{"formula": "Ir growth on Ir(111) by thermal ALD, half-cycle A: IrCl(CO)₃, half-cycle B: CH₃OH", "case": "doses: 10 Pa for 2 s then 100 Pa for 10 s, with 5 s purges", "xc": "a mean-field microkinetic model on optB88-vdW//rev-vdW-DF2 (worse than guessing on published processes)", "remark": "this model missed its lab check; the model has no sink for the precursor's carbon, so any that stays limits growth; unlimited, CVD-like growth from an endless supply of gas; growth may be false, as it's under a layer whose volatility is assumed", "net growth per cycle (GPC) of Ir at 200 °C [atoms/nm²]": 0.23}